Task: estimate the r2SCAN+rVV10 result for Sn on P's site in zinc-blende InP (F-43m).
Answer: distance from the Sn atom to its nearest neighbour, In (charge 0) 2.66 Å, displacement of the Sn atom from the lattice site (charge 0) 0.03 Å, distance from the Sn atom to its nearest neighbour, In (charge -1) 2.67 Å and displacement of the Sn atom from the lattice site (charge -1) 0.03 Å